{"compound": "GaAlSb2", "space_group": "P-4m2", "system": "Ta on Ga's site, an ordered alloy", "method": "r²SCAN+rVV10", "Q_Bader(Ta), q = +1 [e]": 1.12, "Q_Bader(Ta), q = 0 [e]": 1.00}